DFT results

When a (100)-oriented ZrNi4Si2 surface (P4_2/mnm) (no spin) is calculated with r²SCAN, the surface energy is 2.42 J/m².